Computed values

[LDA] Cs4IrS2O2 [P-1] (remark: doubtful: the smearing may have much effect on the result): net magnetization = 0.12 μB per atom
[PBEsol] TaNb3Mn2Ru6 [I4mm]: net magnetization = 0.72 μB per atom
[rVV10] manganese(II) fluorosulfate (MnS2O6F2) [P-3], 2D sheet, 2 layers: net magnetization = 0.45 μB per atom
[r2SCAN] Mn2Fe5Co (1 0 0) [I4mm], 7.9 Å film: net magnetization = 2.92 μB per atom
[r2SCAN] cesium nickel tribromide (CsNiBr3) [P63/mmc], (11-20) slab, 14.8 Å film: net magnetization = 0.40 μB per atom
[TM] Cu2MoBr6 [R-3], 2D sheet, 2 layers: net magnetization = 0.22 μB per atom
[LDA] Fe6Co5Ni [P-3m1]: net magnetization = 2.11 μB per atom
[HSE06] thulium trihydride (TmH3) [P63/mmc], (0001) slab, 12.8 Å film: net magnetization = 0.50 μB per atom